formula & symmetry & case & method & result \\
\hline
TiHfPb$_2$O$_6$ & P4mm & -0.75% biaxial strain in the (100) plane & AM05 & directionally averaged hole effective mass (harmonic mean) 0.541 m_e \\
ordered W$_{0.75}$Mo$_{0.25}$S$_2$ & Imm2 & -3% uniaxial strain along [100] & PBE+D3(BJ) & directionally averaged hole effective mass (harmonic mean) 0.703 m_e; E(ε) − E(0) 12.79 meV atom⁻¹; uniaxial stress (+ tensile, − compressive) -8.004 GPa \\
ordered W$_{0.25}$Mo$_{0.75}$Se$_2$ & Pmm2 & +2.4% shear strain between [100] and [010] & DFT (PBE) & directionally averaged hole effective mass (harmonic mean) 0.857 m_e \\
ordered MgSe$_{0.25}$Te$_{0.75}$ & P$\bar{4}$m2 & - & MS2 & directionally averaged hole effective mass (harmonic mean) 0.534 m_e \\